ωB97M-V/SMD//B3LYP-D4 predicts that the Sn-N bond-breaking reaction in wet etching of an oxidized tin nitride surface (modeled as the cluster Sn(OH)3-NHSn(OH)3) by aqueous HF (3 added explicit waters, c(etchant) = 1 mol/L, via initial addition of the new group to the metal) (remark: this method missed its lab check; includes the metal's uptake of water; the metal may hold too few waters; forms with a further bridge, which can be much lower, were left out) has a relative Gibbs energy ΔG of the intermediate (bond uncleaved, incoming non-water group bound to the metal, 25 °C, separated reactants as zero) of -133.0 kJ/mol, a ΔG(TS2, Sn–N cleavage + H transfer) vs. separated reactants at 25 °C of -63.8 kJ/mol and a ΔG of the product complex vs. separated reactants (25 °C) of -138.7 kJ/mol.
PBE0-D3(BJ)/SMD//B3LYP-D4 gives the oxidation of the Ge–Si linkage in the SiGe model compound Ge(GeH3)(SiH3)(OH)–SiH3 with AcOOH in H2O (with 3 extra water molecules treated explicitly, 1 mol L⁻¹ etchant, oxidation via a multistep mechanism) (remark: this method missed its lab check) a ΔG of the pre-cleavage intermediate measured from the separated reactants at 25 °C of 54.2 kJ/mol and a Gibbs energy of the second transition state relative to the separated reactants (Ge-O forms, Ge-Si breaks and O-O breaks, 25 °C) of 59.6 kJ/mol.
LC-ωPBE-D3(BJ)/SMD//B3LYP-D4 predicts that the wet-etch step in which H3PO4 in water breaks the Ge-F bond of Ge(OH)3-F (explicit solvation by 3 further H2O, 1 mol dm⁻³ etchant, by an associative mechanism) (remark: this method missed its lab check) has a ΔG of the adduct intermediate with respect to the separate reactants at 25 °C of -4.7 kJ/mol.
r2SCAN-D4/SMD//B3LYP-D4 predicts that scission of the In-O linkage in In(OH)2(H2O)-OGa(OH)2(H2O), a cluster model for an oxide containing In, Ga, Zn or Sn such as IGZO or ITO, by H3PO4 in water (3 added explicit waters, c(etchant) = 1 mol/L, via initial addition of the new group to the metal) (remark: this method missed its lab check; includes the metal's uptake of water; the metal may hold too few waters; forms with a further bridge, which can be much lower, were left out) has a relative Gibbs energy ΔG of the intermediate (bond uncleaved, incoming non-water group bound to the metal, 25 °C, separated reactants as zero) of -111.2 kJ/mol, a Gibbs free energy of TS2 (In–O bond cleavage) relative to the separated reactants at 25 °C of -72.8 kJ/mol and a ΔG of the product complex vs. separated reactants (25 °C) of -105.0 kJ/mol.
LC-ωPBE-D3(BJ)/SMD//B3LYP-D4 predicts that aqueous-phase oxidation by H2O2 of the Si-H bond in silicon modeled as a Si(SiH3)2(OH)-H cluster (with 3 extra water molecules treated explicitly, 1 mol L⁻¹ etchant, oxidation via a multistep mechanism) (remark: this method missed its lab check) has a ΔG of the adduct intermediate with respect to the separate reactants at 25 °C of 79.5 kJ/mol and a ΔG(TS2) vs. separated reactants (O–H formation, Si–H and O–O scission, H transfer, 25 °C) of 145.8 kJ/mol.
ωB97M-V/C-PCM//B3LYP-D4 predicts that the Zr-N bond-breaking reaction in wet etching of an oxidized zirconium nitride surface (modeled as the cluster Zr(OH)3-NHZr(OH)3) by aqueous HF (3 added explicit waters, c(etchant) = 1 mol/L, via initial addition of the new group to the metal) (remark: this method missed its lab check; includes the metal's uptake of water; the metal may hold too few waters; forms with a further bridge, which can be much lower, were left out) has a relative Gibbs energy ΔG of the intermediate (bond uncleaved, incoming non-water group bound to the metal, 25 °C, separated reactants as zero) of -257.8 kJ/mol and a Gibbs free energy of TS2 (Zr–N bond cleavage) relative to the separated reactants at 25 °C of -187.2 kJ/mol.
LC-ωPBE-D3(BJ)/SMD//B3LYP-D4 gives Si-F hydrolysis of Si(SiH3)3-F by H2O (halogen-etched Si cluster model, aqueous) (associative pathway in pure water, 6 extra explicit H2O) (remark: this method missed its lab check) a ΔG of the adduct intermediate with respect to the separate reactants at 25 °C of 51.1 kJ/mol.
ωB97M-V/SMD//B3LYP-D4 gives Ga–N bond cleavage in Ga(OH)2(H2O)-NHGa(OH)2(H2O) (a cluster model of GaN) by NH3 in aqueous solution (3 added explicit waters, c(etchant) = 1 mol/L, via initial addition of the new group to the metal) (remark: this method missed its lab check; includes the metal's uptake of water; the metal may hold too few waters; forms with a further bridge, which can be much lower, were left out) a relative Gibbs energy ΔG of the intermediate (bond uncleaved, incoming non-water group bound to the metal, 25 °C, separated reactants as zero) of -20.2 kJ/mol.